Computed values

## superlattice built from repeated rutile TiO₂/ZrO₂ (110) bilayers, 3 and 1 cation planes in turn, stress-free, space group P1, the ideal rutile cell's axes a ≤ b
DFT-LDA results
remark: not checked against measurements; the rutile cell can't hold a distortion that may lower it; functionals give different space groups; undoped rutile TiO2 comes out much too soft
mean Ti polar displacement along the a axis: 0.022 Å
mean Ti polar displacement along the b axis: 0.022 Å
average polar displacement of Ti along c: 0.024 Å

## gaseous InEt2(hmds), name: (bis(trimethylsilyl)amido)diethylindium (INCA-1)
r2SCAN-D4//ωB97X-D3(BJ) results
remark: not checked against measurements
first vertical ionization energy: 7.31 eV
adiabatic IP: 7.11 eV
adiabatic electron affinity: 0.77 eV
anion VDE: 1.67 eV

## wurtzite-structure ZnO containing 16.7 at.% sodium and 16.7 at.% gallium relative to total cations, zero external stress, random alloy modelled by one Zn₃₂Na₈Ga₈O₄₈ SQS
DFT-LDA results
remark: not checked against measurements; the gap is narrow, which makes responses unsure
k_t^2: 8.5 %

## OH-terminated α-Al₂O₃(0001) with 15.3 bridging OH nm⁻², band of the antisymmetric Mo-F stretch of F bonded to Mo (mixed with the bend of OH bonded to two Al; the higher in wavenumber of 2 such; one mode per cell) at the reacting site after the step O-H* + MoF6 → O-MoF5* + HF, slab model with a cell area of 1.4 nm²
rev-vdW-DF2 results
remark: the product may have lower forms
mean bond distance of the stretching bonds: 1.891 Å

## a-In-Zn-O (cation ratio In:Zn = 5:1), In atom (bonded to 6 O; 3.87 Å from the defect) at an O vacancy holding one H (charge +1; as H on metal; the missing O was bonded to 3 In and 1 Zn; nearest metals In at 2.0 Å, Zn at 2.5 Å, In at 2.6 Å, In at 2.8 Å and In at 3.0 Å)
DFT (r2SCAN) results
remark: such values missed their lab check, which had only other elements; a learned potential made the glass
C_Q(¹¹⁵In): 232 MHz
electric-field-gradient (EFG) asymmetry η: 0.40

## cyclic adsorbate cyclo[CH₂CH₂CH₂CH₂CHCH] on a Co(0001) slab
rev-vdW-DF2 results
d_min(C–Co), adsorbate C to surface Co: 2.07 Å
d_min(H–Co), adsorbate H to surface Co: 1.83 Å
d(C–H) in the adsorbate: 1.14 Å
maximum C-C bond length within the adsorbate: 1.55 Å

## Mo (Im-3m), free-standing 0.47 nm thick (100) film, 3 atomic layers
PBEsol on rescaled r2SCAN geometries results
DOS at E_F: 1.55 states/(eV atom)

## gas-phase abstraction Ir(EtCp)(chd) + H → Ir(cyclo[C(CH2CH2)CHCHCHCH])(chd) + H2, chd: 1,3-cyclohexadiene
r2SCAN-D4//ωB97X-D3(BJ) results
remark: the same calculation in ωB97M-V missed its lab check on activation energies
enthalpic barrier at 298 K from infinitely separated reactants along the doublet reaction path: 9.7 kJ/mol

## amorphous In₂O₃, In atom (bonded to 7 O; to 6 O without the defect; 2.79 Å from the defect) at interstitial H (charge -1; as a hydroxyl; nearest metals In at 2.4 Å, In at 2.5 Å, In at 2.6 Å, In at 2.8 Å and In at 3.1 Å)
LAK on r2SCAN geometries results
remark: such values missed their lab check, which had only other elements; a learned potential made the glass; the structure isn't a minimum in HSE06; metals trap two of the electrons, and in HSE06 such forms are almost never as stable as charge +1; includes a lasting rearrangement of the glass; the sign means little, as η is near 1
C_Q(¹¹⁵In): 98 MHz

## monolayer In₂S₃ in the α-In₂Se₃ structure, in a form with sixfold metals and the middle anion moved towards a lower metal, on its own relaxed lattice
DFT-LDA results
remark: not checked against measurements
energy measured from that of the polar configuration: -72.94 meV per 5-atom cell

## gas-phase dissociative ionization e⁻ + NiCp(OH) → Ni(OH) + Cp⁺ + 2 e⁻
B2GP-PLYP-D3(BJ)//ωB97X-D3(BJ) results
remark: not checked against measurements; spin-contaminated; an electronic state is unsure
thermochemical onset at 0 K: 12.01 eV

## polar orthorhombic (Pca21) HfO₂ with Ca on 3.12% of the cation sites and compensating vacancies on 1.56% of the O sites, Hf₃₁CaO₆₃ SQS (one configuration), (111) film, in-plane strain +3% biaxial, single domain, long axis labelled 1, polarization axis labelled 3 with its sense taken from the fluorite parent
DFT (r2SCAN) results
remark: not checked against measurements
elastic tensor component C11: 127 GPa
elastic tensor component C22: 348 GPa
elastic tensor component C33: 347 GPa
elastic tensor component C23: 88 GPa
elastic tensor component C13: 3 GPa
elastic tensor component C12: 39 GPa

## reaction cyclo[CH2CH2CHCHCH]* → CpH* + H* on Ru/Si-terminated CsCl-type RuSi(110)
RPBE//rev-vdW-DF2 results
E_a from the adsorbed reactant: 0.63 eV

## V_O in amorphous In-Ga-Zn-O (In:Ga:Zn = 5:1:3 at. ratio), simulation cell of 168 atoms, sample ID 2, Fermi level at the conduction band bottom, energies vs. ½O₂
DFT (r2SCAN) results
remark: a learned potential made the glass; not checked against measurements; corrected for the glass's own relaxation
E_f + E_m (lowest formation energy, long-range migration barrier), q = +2: 2.52 eV

## β-Si₃N₄(0001) with OH and NH coverages of 6.0 and 6.0 nm⁻², etch step (*N)2(*NH)Si(OH) + HF(g) + H2O(g) → (*N)(*NH)SiF(OH) + *NH + H2O(g) (HF breaking the Si-N back bond (to *N), with H2O as the proton's relay), lateral cell size: 1.50 nm²
r2SCAN+rVV10 results
remark: one edge is a state of the slab's back; the surface is metastable, as it has a lower form
HOMO level of the slab before the etch step (E_vac = 0): -6.62 eV
vacuum-referenced lowest unoccupied eigenvalue of the slab prior to the step: -1.99 eV
highest occupied orbital energy ε_HOMO of the slab relative to E_vac (post-step, any volatile product removed): -6.41 eV
lowest unoccupied orbital energy ε_LUMO of the slab relative to E_vac (post-step, any volatile product removed): -1.77 eV

## surface reaction N₂H₄(ads) + Cl(ads) → NH₂NH(ads) + HCl(ads) on Mo/N-terminated β-Mo₂N(001)
harmonic transition-state theory on rev-vdW-DF2 results
remark: this method missed its lab check on barriers; no saddle, and the path may rise further
lg(k_rev/s⁻¹) at 300 °C, site-normalised, unit coverages: 11.3

## the aqueous conversion of [B(HPO4)(OH)2]⁻ (trigonal planar, singlet, ligand bound by 1 phosphoryl O, protonated at phosphoryl O) to [B(H2PO4)(OH)3]⁻ (tetrahedral, singlet, ligand bound by 1 phosphoryl O, protonated at phosphoryl O ×2), balanced by liquid water; ligand, in any protonation state: phosphate
LC-ωPBE-D3(BJ)/SMD//B3LYP-D4 with no outer waters results
remark: not checked against measurements
standard Gibbs free energy change at 25 °C: 18.5 kJ/mol

## bare Rh(111) surface, F atom (bonded to Ti, and to Rh of the surface; one of 3 alike) of intact adsorbed TiF4, at a coverage of 1.01/nm²
RPBE ΔSCF on r2SCAN+rVV10 geometries results
remark: its lab check passed, but had no case like this
binding energy of the F 1s photoemission line (zero at the Fermi level, calibrated using one measured line): 683.41 eV

## polar orthorhombic (Pca21) Hf0.5Zr0.5O2 with Sn on 6.25% of the cation sites, (111) film at 0% biaxial strain, one quasi-random Hf15Zr15Sn2O64 cell
DFT (r2SCAN) results
remark: not checked against measurements
ε_r^S (static, mean): 23.7
static dielectric constant normal to the film at fixed strain: 23.1
tr(ε_∞)/3: 4.85
static dielectric constant along the long a axis at fixed strain: 20.0
strain-clamped static dielectric constant ε_bb: 25.4
clamped static relative permittivity along the polar axis c: 25.6

## H_O in a-GaZnO (Ga:Zn = 1:1), site average, E_F at the conduction-band edge, referenced to ½O₂ and ½H₂
HSE06 (relaxed in HSE06) results
remark: a learned potential made the glass; not checked against measurements; some of its traps are shallow in r2SCAN, and may ionise in a larger cell
defect formation energy E^f[X^q] for q = -1: 4.21 eV

## pristine C54-TiSi₂(001), reaction MoCl5 → MoCl4* + Cl* at a full inhibitor layer of aniline (bound by aniline → C6H6N* + H*; 4.5 per nm²), less one molecule per cell,, 1.57 nm² periodic slab model
optB88-vdW//r2SCAN+rVV10 results
remark: not checked against measurements; from a constrained structure, not a true saddle; the inhibitors move aside, over an unknown barrier; the slab has a lower form
transition-state energy relative to the separated reactants: -2.18 eV
ΔE‡ (from the adsorbed state): 0.13 eV
E_TS(inhibited) − E_TS(uninhibited), each at its best site: 4.61 eV

## a-In-Zn-O (cation ratio In:Zn = 2:1), In atom (with a share of the trapped electrons; neighbours O at 2.10, 2.17, 2.20, 2.22 and 2.28 Å; nearest metal In at 2.94 Å; 3.91 Å from the defect) at interstitial H (charge -1; as a hydroxyl; nearest metals In at 2.6 Å, Zn at 2.7 Å, In at 2.7 Å, In at 2.7 Å and Zn at 2.8 Å)
HSE06 on r2SCAN geometries results
remark: such values missed their lab check, which had only other elements; a learned potential made the glass; it may ionize in a larger cell; metals trap two of the electrons, and in HSE06 such forms are almost never as stable as charge +1; the sign means little, as η is near 1
C_Q(¹¹⁵In): -158 MHz
electric-field-gradient (EFG) asymmetry η: 0.98

## single Hf atom on Se-deficient freestanding monolayer 1H-WSe₂, one Se atom removed from the top surface
RPBE on r2SCAN+rVV10 geometries results
remark: the same calculation in r2SCAN+rVV10 missed its lab check
binding energy at the most stable site, relative to the free atom (positive = bound): 5.37 eV
saddle-point energy for permeation relative to the free atom: -1.08 eV
lowest-energy-site energy with respect to an adatom on the pristine monolayer: -4.39 eV
energy change from an adatom on the pristine sheet to the transition state for crossing the sheet: -0.09 eV

## tungsten carbide (P6̄m2), silver diffusion by exchange with a vacancy, on the W sublattice, in a pair with one W vacancy
RPBE on r2SCAN geometries results
remark: not checked against measurements
impurity–vacancy binding energy (positive if attractive): 1.05 eV

## protolytic cleavage of a ligand from NbCl₅ by (CH₃)₃CNH₂ yielding Nb((CH₃)₃CNH)Cl₄ and HCl in the gas phase
PBE0-D3(BJ)//ωB97X-D3(BJ) results
remark: the same calculation in ωB97M-V missed its lab check on activation energies
enthalpy barrier at 298 K with respect to the free reactants on the singlet potential energy surface: 24.6 kJ/mol

## clean RuAl(110), C atom (bonded to 2 H, and to 2 Ru and Al of the surface) of intact adsorbed CH2, at a coverage of 1.00/nm²
RPBE ΔSCF on r2SCAN+rVV10 geometries results
remark: its lab check passed, but had no case like this
binding energy of the C 1s photoemission line (zero at the Fermi level, calibrated using one measured line): 283.19 eV

## the aqueous equilibrium [WOF3(OH)(H2O)] ⇌ [WO2F3(H2O)]⁻ + H⁺
LC-ωPBE-D3(BJ)/SMD//B3LYP-D4 with no outer waters and a literature proton hydration energy results
remark: the same calculation in ωB97M-V/SMD missed its lab check; the method's mean absolute error on like measurements is 4.1 log units
−log K_a at 25 °C: -2.2

## Mg segregated to the coincidence interface between Cu(111) and Ti(0001), interfacial solute density of one atom per 0.66 nm², 4:3 surface cells in coincidence at 30°, titanium layer strained by -0.6% and -0.6%
DFT (PBEsol) results
remark: the same calculation in r2SCAN missed its lab check; an idealized interface, with no sites tried inside the Ti; the conductor would break within itself first
Δ(2γ_int) per solute atom in the Rice-Wang model, solute on the Cu fracture surface (negative = embrittling): -0.61 eV

## the gas-phase dissociative ionization e⁻ + SiH(NMe2) → Si(NMe2) + H⁺ + 2 e⁻
B2GP-PLYP-D3(BJ)//ωB97X-D3(BJ) results
remark: not checked against measurements
thermochemical onset at 0 K: 16.70 eV

## baddeleyite-type hafnium oxide, substitutional tin on the hafnium site (Sn_{Hf}), charge +1, spin 1/2, about C1 symmetry, nucleus: Hf with 7 O at 2.04 to 2.24 Å, 2.24 Å from the atom with the most spin
r2SCAN on HSE06 geometries results
Voronoi spin population of the atom: -0.012 electrons

## an N dangling bond (backed by three Ga) near the interface of SiO2 on the polar faces of GaN, 1.0 Å into the GaN from interface 2, the N face, (000-1), of GaN against SiO2, total charge 0, reaction: N• + H2 → N-H + H
hybrid DFT (HSE06) results
remark: one path at one site in one model; the products have a lower arrangement; not checked against measurements
barrier height for the reverse reaction: 1.03 eV

## C_i at the asymmetric 86° GB (8 9̄ 1 5)/(4 3̄ 1̄ 1̄5), hcp Ru, MLIP stability rank 53/84 (rank 1 most stable), solute coverage 0.97 atoms/nm²
DFT (r2SCAN) results
shortest C-Ru contact: 1.95 Å
Bader charge q_B of the C impurity: -0.89 e
volume of the C solute's Voronoi cell: 8.3 Å3